{"formula": "ordered Mg0.25Zn0.75Se", "sg": "P-43m", "case": "In_Zn, an ordered alloy", "xc": "r2SCAN meta-GGA", "unpaired electrons (charge +1)": 0.0, "unpaired electrons (charge 0)": 1}
{"formula": "wurtzite BeO", "case": "P_Be", "xc": "r2SCAN meta-GGA", "unpaired electrons (charge -5)": 0.0}
{"formula": "rock-salt PbSe", "sg": "Fm-3m", "case": "Ru on Pb's site", "xc": "r2SCAN+rVV10", "remark": "the spin is unsure", "unpaired electrons (charge +3)": 3, "unpaired electrons (charge +2)": 2, "unpaired electrons (charge +1)": 1, "unpaired electrons (charge 0)": 0.0, "local moment on the Ru atom (charge +3, in its PAW sphere) [μB]": 1.46, "local moment on the Ru atom (charge +2, in its PAW sphere) [μB]": 1.15}
{"formula": "ordered Mg0.5Zn0.5Se", "sg": "P-4m2", "case": "Sn_Zn, an ordered alloy", "xc": "r2SCAN+rVV10", "unpaired electrons (charge +2)": 0.0, "unpaired electrons (charge +1)": 1, "unpaired electrons (charge 0)": 0.0, "local moment on the Sn atom (charge +1, in its PAW sphere) [μB]": 0.18}
{"formula": "ordered In0.25Al0.75As", "sg": "P-43m", "case": "Rh_Al, an ordered alloy", "xc": "r2SCAN meta-GGA", "remark": "the spin is unsure", "unpaired electrons (charge +2)": 0.0, "unpaired electrons (charge +1)": 1, "unpaired electrons (charge -2)": 2, "local moment on the Rh atom (charge -2, in its PAW sphere) [μB]": 1.07}
{"formula": "Al2MgO4 spinel", "sg": "Fd-3m", "case": "vanadium at the Al position", "xc": "r2SCAN meta-GGA", "unpaired electrons (charge +2)": 0.0, "unpaired electrons (charge +1)": 1, "unpaired electrons (charge 0)": 2, "unpaired electrons (charge -1)": 3, "local moment on the V atom (charge +1, in its PAW sphere) [μB]": 0.97, "local moment on the V atom (charge 0, in its PAW sphere) [μB]": 1.83}
{"formula": "Bi3SbTe6", "sg": "R-3m", "case": "W_i, an ordered alloy", "xc": "r2SCAN+rVV10", "remark": "the spin is unsure; a lower state may be missing", "unpaired electrons (charge +3)": 3, "unpaired electrons (charge +2)": 2, "local moment on the W atom (charge +3, in its PAW sphere) [μB]": 2.23, "local moment on the W atom (charge +2, in its PAW sphere) [μB]": 1.53}
{"formula": "1T-HfS2", "sg": "P-3m1", "case": "Pd_i", "xc": "r2SCAN+rVV10", "remark": "the spin is unsure; a lower state may be missing", "unpaired electrons (charge +1)": 1, "unpaired electrons (charge 0)": 0.0, "local moment on the Pd atom (charge +1, in its PAW sphere) [μB]": 0.52}
{"formula": "2H-MoTe2", "case": "vanadium at the Mo position", "xc": "r2SCAN+rVV10", "unpaired electrons (charge 0)": 1, "unpaired electrons (charge -1)": 0.0, "local moment on the V atom (charge 0, in its PAW sphere) [μB]": 0.64}
{"formula": "cubic SrTiO3", "sg": "Pm-3m", "case": "interstitial Pt", "xc": "r2SCAN meta-GGA", "remark": "the spin is unsure; a lower state may be missing", "unpaired electrons (charge +4)": 2, "unpaired electrons (charge +3)": 1, "unpaired electrons (charge +2)": 0.0, "unpaired electrons (charge +1)": 1, "local moment on the Pt atom (charge +4, in its PAW sphere) [μB]": 0.44, "local moment on the Pt atom (charge +3, in its PAW sphere) [μB]": 0.30}
{"formula": "B-Nb2O5", "sg": "C2/c", "case": "F_i", "xc": "r2SCAN meta-GGA", "remark": "the spin is unsure; a lower state may be missing; the guest may have taken a host atom's site", "unpaired electrons (charge +4)": 1, "unpaired electrons (charge +3)": 2, "unpaired electrons (charge +2)": 1, "unpaired electrons (charge +1)": 0.0, "local moment on the F atom (charge +4, in its PAW sphere) [μB]": 0.01, "local moment on the F atom (charge +3, in its PAW sphere) [μB]": 0.00}
{"formula": "corundum-type Ga2O3", "case": "Re_Ga", "xc": "r2SCAN meta-GGA", "remark": "the spin is unsure", "unpaired electrons (charge +4)": 0.0, "unpaired electrons (charge +3)": 1, "unpaired electrons (charge +2)": 2, "unpaired electrons (charge +1)": 3, "local moment on the Re atom (charge +3, in its PAW sphere) [μB]": 0.79, "local moment on the Re atom (charge +2, in its PAW sphere) [μB]": 1.61}
{"formula": "CuAu-ordered Ga0.5Al0.5As", "sg": "P-4m2", "case": "Pd_Ga, an ordered alloy", "xc": "r2SCAN meta-GGA", "remark": "the spin is unsure", "unpaired electrons (charge -2)": 1, "local moment on the Pd atom (charge -2, in its PAW sphere) [μB]": 0.37}